Computed values

We ran r²SCAN + SOC on electrons in α-AgGaO2 (R-3m) (remark: The undoped crystal's own electrons and holes change the coefficient by 10 μV/K or more up to 10¹⁸ per cm³ at 900 K, and the second set's often at heavier doping and lower temperature too. Those values hang on the gap, and on giving electrons and holes the same relaxation time. r2SCAN usually makes a gap too narrow. HSE06 gives these bands a gap of 2.01 eV) and found that its absolute Seebeck coefficient S(T = 300 K) at doping level N = 1e+18 cm⁻³ is -367 uV/K, its absolute Seebeck coefficient S(T = 300 K) at doping level N = 1e+19 cm⁻³ is -180 uV/K and its absolute Seebeck coefficient S(T = 300 K) at doping level N = 1e+20 cm⁻³ is -54 uV/K.
When n-type carriers in rhombohedral La3RhO6 (lanthanum rhodium oxide) (R-3, No. 148) is calculated with r²SCAN + SOC (remark: The electrons are so heavy that they may hop rather than move in bands, which the calculation assumes), the absolute Seebeck coefficient S(T = 300 K) at doping level N = 1e+18 cm⁻³ is -788 uV/K, the absolute Seebeck coefficient S(T = 300 K) at doping level N = 1e+19 cm⁻³ is -589 uV/K, the absolute Seebeck coefficient S(T = 300 K) at doping level N = 1e+20 cm⁻³ is -391 uV/K and the absolute Seebeck coefficient S(T = 300 K) at doping level N = 1e+21 cm⁻³ is -191 uV/K.
We ran HSE06 + SOC on n-type carriers in rhombohedral barium hexafluorosilicate (BaSiF6) (R-3m, No. 166) and found that its absolute Seebeck coefficient S(T = 300 K) at doping level N = 1e+18 cm⁻³ is -403 uV/K, its absolute Seebeck coefficient S(T = 300 K) at doping level N = 1e+19 cm⁻³ is -213 uV/K and its absolute Seebeck coefficient S(T = 300 K) at doping level N = 1e+20 cm⁻³ is -67 uV/K.
We ran r²SCAN + SOC on n-type carriers in orthorhombic GeMg2N4Ti (Pmn21, No. 31) and found that its absolute Seebeck coefficient S(T = 300 K) at doping level N = 1e+18 cm⁻³ is -548 uV/K, its absolute Seebeck coefficient S(T = 300 K) at doping level N = 1e+19 cm⁻³ is -350 uV/K, its absolute Seebeck coefficient S(T = 300 K) at doping level N = 1e+20 cm⁻³ is -164 uV/K and its absolute Seebeck coefficient S(T = 300 K) at doping level N = 1e+21 cm⁻³ is -47 uV/K.
We ran HSE06 + SOC on p-type transport in orthorhombic Cu3S2Se2V (Cmm2, No. 35) and found that its absolute Seebeck coefficient S(T = 300 K) at doping level N = 1e+18 cm⁻³ is 455 uV/K, its absolute Seebeck coefficient S(T = 300 K) at doping level N = 1e+19 cm⁻³ is 266 uV/K, its absolute Seebeck coefficient S(T = 300 K) at doping level N = 1e+20 cm⁻³ is 141 uV/K and its absolute Seebeck coefficient S(T = 300 K) at doping level N = 1e+21 cm⁻³ is 69 uV/K.
We ran HSE06 + SOC on p-type transport in monoclinic AgBi2ClS3 (P21/m, No. 11) and found that its absolute Seebeck coefficient S(T = 300 K) at doping level N = 1e+18 cm⁻³ is 634 uV/K, its absolute Seebeck coefficient S(T = 300 K) at doping level N = 1e+19 cm⁻³ is 437 uV/K, its absolute Seebeck coefficient S(T = 300 K) at doping level N = 1e+20 cm⁻³ is 250 uV/K and its absolute Seebeck coefficient S(T = 300 K) at doping level N = 1e+21 cm⁻³ is 85 uV/K.
When n-type carriers in monoclinic FeGeS (P21/c, No. 14) is calculated with r²SCAN + SOC (remark: The undoped crystal's own electrons and holes change the coefficient by 10 μV/K or more up to 10¹⁹ per cm³ at 600 K and up to 10²⁰ at 900 K, and the second set's often at heavier doping and lower temperature too. Those values hang on the gap, and on giving electrons and holes the same relaxation time. r2SCAN usually makes a gap too narrow), the absolute Seebeck coefficient S(T = 300 K) at doping level N = 1e+18 cm⁻³ is -621 uV/K, the absolute Seebeck coefficient S(T = 300 K) at doping level N = 1e+19 cm⁻³ is -424 uV/K, the absolute Seebeck coefficient S(T = 300 K) at doping level N = 1e+20 cm⁻³ is -233 uV/K and the absolute Seebeck coefficient S(T = 300 K) at doping level N = 1e+21 cm⁻³ is -84 uV/K.
When p-type transport in rhombohedral LiSr3NbO6 (lithium strontium niobium oxide) (R-3c, No. 167) is calculated with r²SCAN + SOC, the absolute Seebeck coefficient S(T = 300 K) at doping level N = 1e+18 cm⁻³ is 725 uV/K, the absolute Seebeck coefficient S(T = 300 K) at doping level N = 1e+19 cm⁻³ is 527 uV/K, the absolute Seebeck coefficient S(T = 300 K) at doping level N = 1e+20 cm⁻³ is 330 uV/K and the absolute Seebeck coefficient S(T = 300 K) at doping level N = 1e+21 cm⁻³ is 146 uV/K.